DFT results

CAM-B3LYP gives n-decane (C10H22) (at 0.5 GPa) a computed direct band gap of 11.48 eV.